Calculated properties

anisotropic Eliashberg theory in r2SCAN gives V6C2N in P-31m a superconducting transition temperature from anisotropic Eliashberg theory with the r2SCAN functional of 0.5 K.
anisotropic Eliashberg theory in r2SCAN predicts that C15 CaAl2 in Fd-3m has a superconducting transition temperature from anisotropic Eliashberg theory with the r2SCAN functional of 0.0 K.
anisotropic Eliashberg theory in r2SCAN gives Ba2N in R-3m a superconducting transition temperature from anisotropic Eliashberg theory with the r2SCAN functional of 0.4 K.
anisotropic Eliashberg theory in r2SCAN predicts that AcSi3 in P63/mmc has a superconducting transition temperature from anisotropic Eliashberg theory with the r2SCAN functional of 3.5 K.
anisotropic Eliashberg theory in r2SCAN predicts that ScHf6N8 in Fm-3m has a superconducting transition temperature from anisotropic Eliashberg theory with the r2SCAN functional of 1.1 K.
anisotropic Eliashberg theory in r2SCAN predicts that Al8BC5 in R-3m has a superconducting transition temperature from anisotropic Eliashberg theory with the r2SCAN functional of 0.5 K.
anisotropic Eliashberg theory in r2SCAN predicts that La4Ge2I3 in P-3m1 has a superconducting transition temperature from anisotropic Eliashberg theory with the r2SCAN functional of 0.0 K.
anisotropic Eliashberg theory in r2SCAN predicts that Cu8Ga in I4/mmm has a superconducting transition temperature from anisotropic Eliashberg theory with the r2SCAN functional of 0.0 K.